compound; system; method; remark; result
Nb(CH3O)4(HCHO) + OH abstraction channel of the gas-phase O + Nb(CH3O)5 reaction; -; transition-state theory with Eckart tunneling on PW6B95-D3(BJ)//ωB97X-D3(BJ); "not checked against measurements; overstated, as the saddle lies below the reactants"; "log₁₀ of the second-order rate constant (cm³ molecule⁻¹ s⁻¹) in the infinite-pressure limit at 100 °C -9.3; log₁₀ of the second-order rate constant (cm³ molecule⁻¹ s⁻¹) in the infinite-pressure limit at 200 °C -9.3; log₁₀ of the second-order rate constant (cm³ molecule⁻¹ s⁻¹) in the infinite-pressure limit at 300 °C -9.6; log₁₀ of the second-order rate constant (cm³ molecule⁻¹ s⁻¹) in the infinite-pressure limit at 400 °C -9.9"
gas-phase reaction SiH(CH3)(OCH3)2 + CH3OH → SiH(OCH3)3 + CH4; -; transition-state theory with Eckart tunneling on PBE0-D3(BJ)//ωB97X-D3(BJ); the same calculation in ωB97M-V missed its lab check on rates; "log₁₀ of the second-order rate constant (cm³ molecule⁻¹ s⁻¹) in the infinite-pressure limit at 100 °C -35.1; log₁₀ of the second-order rate constant (cm³ molecule⁻¹ s⁻¹) in the infinite-pressure limit at 200 °C -31.0; log₁₀ of the second-order rate constant (cm³ molecule⁻¹ s⁻¹) in the infinite-pressure limit at 300 °C -28.2; log₁₀ of the second-order rate constant (cm³ molecule⁻¹ s⁻¹) in the infinite-pressure limit at 400 °C -26.2"
gas-phase oxidative addition Rh(C2H4)(acac) + N2H4 → Rh(C2H4)(acac)(NH2)2; acac: acetylacetonate; transition-state theory with Eckart tunneling on PBE0-D3(BJ)//ωB97X-D3(BJ); "the same calculation in ωB97M-V missed its lab check on rates; spin-contaminated; may be far slower at low pressure"; "log₁₀ of the second-order rate constant (cm³ molecule⁻¹ s⁻¹) in the infinite-pressure limit at 100 °C -20.3; log₁₀ of the second-order rate constant (cm³ molecule⁻¹ s⁻¹) in the infinite-pressure limit at 200 °C -19.1; log₁₀ of the second-order rate constant (cm³ molecule⁻¹ s⁻¹) in the infinite-pressure limit at 300 °C -18.3; log₁₀ of the second-order rate constant (cm³ molecule⁻¹ s⁻¹) in the infinite-pressure limit at 400 °C -17.6"
gas-phase ligand exchange Pt(CH3)2(1,5-cyclooctadiene) + SiCl4 → Pt(CH3)(1,5-cyclooctadiene)Cl + SiCl3CH3; cod: 1,5-cyclooctadiene; transition-state theory with Eckart tunneling on r²SCAN-D4//ωB97X-D3(BJ); "not checked against measurements; part of the path wasn't followed, so the barrier may be higher"; "log₁₀ of the second-order rate constant (cm³ molecule⁻¹ s⁻¹) in the infinite-pressure limit at 100 °C -33.7; log₁₀ of the second-order rate constant (cm³ molecule⁻¹ s⁻¹) in the infinite-pressure limit at 200 °C -29.9; log₁₀ of the second-order rate constant (cm³ molecule⁻¹ s⁻¹) in the infinite-pressure limit at 300 °C -27.4; log₁₀ of the second-order rate constant (cm³ molecule⁻¹ s⁻¹) in the infinite-pressure limit at 400 °C -25.6"
addition reaction MoO2Br2 + HCOOH → MoO(HCOO)(OH)Br2 in the gas phase; -; transition-state theory with Eckart tunneling on CCSD(T)//ωB97X-D3(BJ); "not checked against measurements; may be far slower at low pressure; its basis overbinds saddles with such heavy atoms, so the barrier is probably too low"; "log₁₀ of the second-order rate constant (cm³ molecule⁻¹ s⁻¹) in the infinite-pressure limit at 100 °C -19.6; log₁₀ of the second-order rate constant (cm³ molecule⁻¹ s⁻¹) in the infinite-pressure limit at 200 °C -18.6; log₁₀ of the second-order rate constant (cm³ molecule⁻¹ s⁻¹) in the infinite-pressure limit at 300 °C -18.0; log₁₀ of the second-order rate constant (cm³ molecule⁻¹ s⁻¹) in the infinite-pressure limit at 400 °C -17.5"
TaCl5 + GeH3 → TaCl4 + GeH3Cl (abstraction, gas phase); -; transition-state theory with Eckart tunneling on CCSD(T)//ωB97X-D3(BJ); "not checked against measurements; overstated, as the saddle lies below the reactants; strong spin-orbit coupling is left out; its basis overbinds saddles with such heavy atoms, so the barrier is probably too low"; "log₁₀ of the second-order rate constant (cm³ molecule⁻¹ s⁻¹) in the infinite-pressure limit at 100 °C -10.7; log₁₀ of the second-order rate constant (cm³ molecule⁻¹ s⁻¹) in the infinite-pressure limit at 200 °C -11.4; log₁₀ of the second-order rate constant (cm³ molecule⁻¹ s⁻¹) in the infinite-pressure limit at 300 °C -11.7; log₁₀ of the second-order rate constant (cm³ molecule⁻¹ s⁻¹) in the infinite-pressure limit at 400 °C -12.0"
vapor-phase conversion of Ru(PF3)4 into RuH(CH3)(PF3)4 via CH4 oxidative addition; -; transition-state theory with Eckart tunneling on ωB97M-V//ωB97X-D3(BJ); "this method missed its lab check on rates; may be far slower at low pressure"; "log₁₀ of the second-order rate constant (cm³ molecule⁻¹ s⁻¹) in the infinite-pressure limit at 100 °C -14.9; log₁₀ of the second-order rate constant (cm³ molecule⁻¹ s⁻¹) in the infinite-pressure limit at 200 °C -14.6; log₁₀ of the second-order rate constant (cm³ molecule⁻¹ s⁻¹) in the infinite-pressure limit at 300 °C -14.4; log₁₀ of the second-order rate constant (cm³ molecule⁻¹ s⁻¹) in the infinite-pressure limit at 400 °C -14.2"
the gas-phase abstraction SiH(N(CH3)2)3 + CH3 → SiH(N(CH2)(CH3))(N(CH3)2)2 + CH4; -; transition-state theory with Eckart tunneling on PW6B95-D3(BJ)//ωB97X-D3(BJ); -; "log₁₀ of the second-order rate constant (cm³ molecule⁻¹ s⁻¹) in the infinite-pressure limit at 100 °C -15.5; log₁₀ of the second-order rate constant (cm³ molecule⁻¹ s⁻¹) in the infinite-pressure limit at 200 °C -15.1; log₁₀ of the second-order rate constant (cm³ molecule⁻¹ s⁻¹) in the infinite-pressure limit at 300 °C -14.8; log₁₀ of the second-order rate constant (cm³ molecule⁻¹ s⁻¹) in the infinite-pressure limit at 400 °C -14.5"
vapor-phase conversion of RhCl3 into RhH(GeH3)Cl3 via GeH4 oxidative addition; -; transition-state theory with Eckart tunneling on r²SCAN-D4//ωB97X-D3(BJ); "the same calculation in ωB97M-V missed its lab check on rates; a ground state's spin is unsure; part of the path wasn't followed, so the barrier may be higher; overstated, as the saddle lies below the reactants; may be far slower at low pressure"; "log₁₀ of the second-order rate constant (cm³ molecule⁻¹ s⁻¹) in the infinite-pressure limit at 100 °C -9.5; log₁₀ of the second-order rate constant (cm³ molecule⁻¹ s⁻¹) in the infinite-pressure limit at 200 °C -9.5; log₁₀ of the second-order rate constant (cm³ molecule⁻¹ s⁻¹) in the infinite-pressure limit at 300 °C -9.7; log₁₀ of the second-order rate constant (cm³ molecule⁻¹ s⁻¹) in the infinite-pressure limit at 400 °C -10.0"
gas-phase oxygen transfer Ir(Me-amd)(CO) + N2O → IrO(Me-amd)(CO) + N2; Me-amd: N,N'-dimethylacetamidinate; transition-state theory with Eckart tunneling on PW6B95-D3(BJ)//ωB97X-D3(BJ); "the same calculation in ωB97M-V missed its lab check on rates; needs a change of spin, so may be far slower; strong spin-orbit coupling is left out; a far lower saddle may exist"; "log10(k_∞/cm³ molecule⁻¹ s⁻¹) at 100 °C on the singlet surface -15.6; log10(k_∞/cm³ molecule⁻¹ s⁻¹) at 200 °C on the singlet surface -15.4; log10(k_∞/cm³ molecule⁻¹ s⁻¹) at 300 °C on the singlet surface -15.2; log10(k_∞/cm³ molecule⁻¹ s⁻¹) at 400 °C on the singlet surface -15.0"
the gas-phase ligand exchange Sc(MeCp)3 + Al(CH3)3 → Sc(MeCp)2(CH3) + Al(MeCp)(CH3)2; -; transition-state theory with Eckart tunneling on PBE0-D3(BJ)//ωB97X-D3(BJ); "not checked against measurements; overstated, as the saddle lies below the reactants"; "log₁₀ of the second-order rate constant (cm³ molecule⁻¹ s⁻¹) in the infinite-pressure limit at 100 °C -16.7; log₁₀ of the second-order rate constant (cm³ molecule⁻¹ s⁻¹) in the infinite-pressure limit at 200 °C -16.4; log₁₀ of the second-order rate constant (cm³ molecule⁻¹ s⁻¹) in the infinite-pressure limit at 300 °C -16.2; log₁₀ of the second-order rate constant (cm³ molecule⁻¹ s⁻¹) in the infinite-pressure limit at 400 °C -16.0"
gas-phase abstraction Al(CH3CH(CH3)O)(CH3)2 + Cl → Al(CH3CH(CH3)O)(CH2)(CH3) + HCl; -; transition-state theory with Eckart tunneling on PW6B95-D3(BJ)//ωB97X-D3(BJ); "overstated, as the saddle lies below the reactants; the pair may be trapped as a complex"; "log₁₀ of the second-order rate constant (cm³ molecule⁻¹ s⁻¹) in the infinite-pressure limit at 100 °C -9.4; log₁₀ of the second-order rate constant (cm³ molecule⁻¹ s⁻¹) in the infinite-pressure limit at 200 °C -9.5; log₁₀ of the second-order rate constant (cm³ molecule⁻¹ s⁻¹) in the infinite-pressure limit at 300 °C -9.8; log₁₀ of the second-order rate constant (cm³ molecule⁻¹ s⁻¹) in the infinite-pressure limit at 400 °C -10.1"
vapor-phase ligand metathesis of ZrF4 with SiCl4 giving ZrClF3 and SiCl3F; -; transition-state theory with Eckart tunneling on PBE0-D3(BJ)//ωB97X-D3(BJ); "not checked against measurements; part of the path wasn't followed, so the barrier may be higher"; "log₁₀ of the second-order rate constant (cm³ molecule⁻¹ s⁻¹) in the infinite-pressure limit at 100 °C -22.2; log₁₀ of the second-order rate constant (cm³ molecule⁻¹ s⁻¹) in the infinite-pressure limit at 200 °C -20.6; log₁₀ of the second-order rate constant (cm³ molecule⁻¹ s⁻¹) in the infinite-pressure limit at 300 °C -19.5; log₁₀ of the second-order rate constant (cm³ molecule⁻¹ s⁻¹) in the infinite-pressure limit at 400 °C -18.7"
the gas-phase oxidative addition Ru(cymene) + HF → RuH(cymene)F; cymene: p-cymene; transition-state theory with Eckart tunneling on ωB97M-V//ωB97X-D3(BJ) (ωB97X-V for some structures); "this method missed its lab check on rates; needs a change of spin, so may be far slower; may be far slower at low pressure"; "log10(k_∞/cm³ molecule⁻¹ s⁻¹) at 100 °C on the triplet surface -16.5; log10(k_∞/cm³ molecule⁻¹ s⁻¹) at 200 °C on the triplet surface -15.7; log10(k_∞/cm³ molecule⁻¹ s⁻¹) at 300 °C on the triplet surface -15.1; log10(k_∞/cm³ molecule⁻¹ s⁻¹) at 400 °C on the triplet surface -14.7"
the gas-phase ligand exchange Ta((CH3)3CN)(N(CH3)2)3 + Al(CH3)3 → Ta((CH3)3CN)(N(CH3)2)2(CH3) + Al(N(CH3)2)(CH3)2; -; transition-state theory with Eckart tunneling on PW6B95-D3(BJ)//ωB97X-D3(BJ); "not checked against measurements; overstated, as the saddle lies below the reactants; the pair may be trapped as a complex"; "log₁₀ of the second-order rate constant (cm³ molecule⁻¹ s⁻¹) in the infinite-pressure limit at 100 °C -13.6; log₁₀ of the second-order rate constant (cm³ molecule⁻¹ s⁻¹) in the infinite-pressure limit at 200 °C -14.4; log₁₀ of the second-order rate constant (cm³ molecule⁻¹ s⁻¹) in the infinite-pressure limit at 300 °C -14.8; log₁₀ of the second-order rate constant (cm³ molecule⁻¹ s⁻¹) in the infinite-pressure limit at 400 °C -15.0"
gas-phase ligand exchange TiHCpCl2 + SiH4 → TiH2CpCl + SiH3Cl; -; transition-state theory with Eckart tunneling on r²SCAN-D4//ωB97X-D3(BJ); not checked against measurements; "log₁₀ of the second-order rate constant (cm³ molecule⁻¹ s⁻¹) in the infinite-pressure limit at 100 °C -26.1; log₁₀ of the second-order rate constant (cm³ molecule⁻¹ s⁻¹) in the infinite-pressure limit at 200 °C -23.5; log₁₀ of the second-order rate constant (cm³ molecule⁻¹ s⁻¹) in the infinite-pressure limit at 300 °C -21.8; log₁₀ of the second-order rate constant (cm³ molecule⁻¹ s⁻¹) in the infinite-pressure limit at 400 °C -20.5"